Pt [P63/mmc]; DFT (r2SCAN); formation enthalpy: 0.02 eV/atom
GaKSe2 [#140]; r2SCAN+rVV10; G: 20 GPa; tensile modulus: 49 GPa
InZn2LiTe4 [#17]; r2SCAN+rVV10; bulk modulus K: 40 GPa
LaFeSi2 [Cmcm]; DFT (r2SCAN); largest atom-resolved magnetic moment: 2.28 μB; saturation magnetisation μ_0M_s: 0.00 T; abs(P(EF)): 0.00 %; energy change from FM to the most stable non-FM ordering: -22 meV per magnetic atom
LBO (LiB3O5) [#33]; DFT (r2SCAN); self-trapping energy EST of a hole: 0.84 eV; STH level depth: 2.51 eV
ZrY2Ba2Li3KO9 [#20], (110) facet; G0W0@r2SCAN, with the vacuum from r2SCAN (remark: about 0.9 eV more on a face of like energy); ionization energy (G0W0): 5.68 eV; E_vac − E_CBM (G_0W_0): -0.29 eV
In2Zr6P3S6 [R-3]; DFT (r2SCAN); volume: 22.1 Å³ per atom
Al2CuLiS4 [#82]; DFT (r2SCAN); ion-clamped dielectric constant (r²SCAN): 4.97
CaY3CuAu3Si4 [P63/mmc], (10-12) surface; DFT (r2SCAN); surface formation energy: 1.37 J m⁻²
GaRu3 [#5]; DFT (r2SCAN); net spin moment: 0.00 μB per atom
MnCaGeO4 [#62]; DFT (r2SCAN); largest atom-resolved magnetic moment: 4.14 μB; saturation magnetisation μ_0M_s: 0.00 T; energy change from FM to the most stable non-FM ordering: -24 meV per magnetic atom
Sc2Th5S8 [Immm]; DFT (r2SCAN); formation enthalpy: -2.07 eV/atom